formula & space group & case & theory & remark & result \\
\hline
a-HfO$_2$ with an OH site density of 6.7 sites/nm² & - & reaction Hf(NMe2)4 → HfC8H24N4(H)* (in which the surface's O-H bond parts, with what it took from the surface in brackets; Hf(NMe2)4 = tetrakis(dimethylamido)hafnium) at a full inhibitor layer of 1,3-dimethylimidazol-2-ylidene (bound by IMe + H* → C5H9N2*; 0.8 per nm²), surface cell area 1.19 nm², p = 10 Pa & transition-state theory on optB88-vdW//r2SCAN+rVV10 & not checked against measurements; crowded by its periodic images; one patch of a glass that a learned potential made; other bonds change too; the product can fall back, so it assumes a further step that takes 1 s; with estimated vibrations & log10 of net reaction events per site per second at 150 °C, disregarding competing reactions 4.1; log10 of net reaction events per site per second at 250 °C, disregarding competing reactions 1.9; log10 of net reaction events per site per second at 350 °C, disregarding competing reactions -1.7 \\
dissociative attachment of a free electron to CHClBrI (gas phase, products CHBrI⁻ and Cl) & - & - & r2SCAN-D4//ωB97X-D3(BJ) & not checked against measurements & 0 K thermochemical limit for the reaction 1.30 eV \\
non-crystalline In$_2$O$_3$ & - & In atom (bonded to 5 O; to 6 O without the defect; 3.22 Å from the defect) at interstitial H (charge -1; as a hydroxyl; nearest metals In at 2.7 Å, In at 2.9 Å, In at 2.9 Å, In at 3.0 Å and In at 3.2 Å) & LAK on r2SCAN geometries & such values missed their lab check, which had only other elements; a learned potential made the glass; the structure isn't a minimum in HSE06; it may ionize in a larger cell; metals trap two of the electrons, and in HSE06 such forms are almost never as stable as charge +1; includes a lasting rearrangement of the glass; the sign means little, as η is near 1 & ¹¹⁵In nuclear quadrupole coupling constant (C_Q) -209 MHz \\
H/W(110) with 21.2 H atoms nm⁻² adsorbed on the originally clean surface & - & 0.85 nm² surface cell & r2SCAN+rVV10 & from a provisional projection & mean H-W ICOHP for added H bonded to 2 W -2.12 eV; mean hydrogen–tungsten bond order (ICOBI) for added hydrogen bound to 2 W 0.32 \\
Pt(111) (clean surface) & - & reaction [C2H3O2]* + MoCl5 → Cl* + [C2H3O2]MoCl4* at a full inhibitor layer of acetic acid (bound by AcOH → C2H3O2* + ½ H2; 7.2 per nm²), less one molecule per cell,, 1.67 nm² supercell & r2SCAN+rVV10 & not checked against measurements; the adsorbed precursor is ionized, so this holds only at about one per cell & transition-state energy relative to the adsorbed state 1.16 eV \\
I abstraction from adsorbed SiI$_3$OC(CH$_3$)(CHC(CH$_3$)(O)), giving SiI$_2$OC(CH$_3$)(CHC(CH$_3$)(O))* + I*, on Si-terminated NiSi$_2$(111) & - & - & harmonic transition-state theory on RPBE//rev-vdW-DF2 & a lower, chelated state may have been missed & 200 °C forward rate constant, log10(k/s⁻¹) 6.4; 300 °C forward rate constant, log10(k/s⁻¹) 7.6; 400 °C forward rate constant, log10(k/s⁻¹) 8.4 \\
In-Ga-Zn oxide (amorphous, 5:1:6 metal atomic ratio) & - & O atom (bonded to 3 In; to 4 In without the defect; 2.79 Å from the defect) at interstitial H (charge +1; as a hydroxyl; nearest metals Zn at 2.6 Å, In at 2.7 Å, In at 2.7 Å, In at 2.9 Å and Zn at 2.9 Å) & LAK on r2SCAN geometries & such values missed their lab check; a learned potential made the glass & ¹⁷O QCC (C_Q) 4.41 MHz \\
the gas-phase dissociative electron attachment e⁻ + SnH3Cl → SnH3⁻ + Cl & - & - & PBE0-D3(BJ)//ωB97X-D3(BJ) & not checked against measurements & 0 K thermochemical limit for the reaction 2.09 eV \\
Os & P63/mmc & free-standing 2.38 nm thick (0001) film, 11 atomic layers & RPBE on rescaled r2SCAN geometries & this method missed its lab check on elements' work functions & work function 5.13 eV \\
F⁻-induced Ge–Si bond scission in the SiGe model cluster GeH(SiH$_3$)F-SiH$_3$ in water & - & 3 added explicit waters, c(etchant) = 1 mol/L, along the associative path & ωB97M-V/SMD//B3LYP-D4 & this method missed its lab check; ωB97M-V's barriers for Ge and SiGe are far above those from measured etch rates & ΔG‡ at 25 °C (maximum rise in G from the reactants or any prior minimum) 143.3 kJ/mol; log10 of the pseudo-first-order Eyring rate constant per bond in s⁻¹ at 25 °C and 1 mol/L etchant -12.3; base-10 logarithm of the second-order rate constant per bond in L/(mol·s) from the Eyring equation at 25 °C and infinite dilution -12.3 \\
glassy Ta$_2$O$_5$ & - & reaction Ta-O + NH3 → Ta-NH2 + H-O of one molecule with one Ta-O bond, for one 2.04 Å Ta–O bond chosen for its low-energy transition state, attacked Ta coordinated by 6 O, leaving O by 2 Ta, Ta–O–Ta angle 159° & r2SCAN+rVV10 & this method missed its lab check on reaction energies; a learned potential made the glass; other bonds change too; the search is unsure in glasses with a metal; the attacked bond doesn't fully break; includes a lasting rearrangement of the glass & Gibbs energy of reaction Δ$_r$G (25 °C, all partial pressures 1 bar) 0.34 eV; Gibbs energy of reaction Δ$_r$G (400 °C, all partial pressures 1 bar) 1.00 eV; Gibbs energy of reaction Δ$_r$G (900 °C, all partial pressures 1 bar) 1.84 eV \\
InGaZnO$_4$ (amorphous, low density, 5.53 g/cm³) & - & O atom (of a hydroxyl; neighbours In at 2.10 Å (which has 6 O), In at 2.23 Å (4 O); H at 0.974 Å; 0.97 Å from the defect) at interstitial H (charge -1; as a hydroxyl; nearest metals In at 2.6 Å, In at 2.7 Å, In at 2.9 Å, Ga at 3.1 Å and In at 3.3 Å) & LAK on r2SCAN geometries & such values missed their lab check; a learned potential made the glass; metals trap two of the electrons, and in HSE06 such forms are almost never as stable as charge +1; the sign means little, as η is near 1 & ¹⁷O QCC (C_Q) -5.89 MHz; electric-field-gradient (EFG) asymmetry η 0.90 \\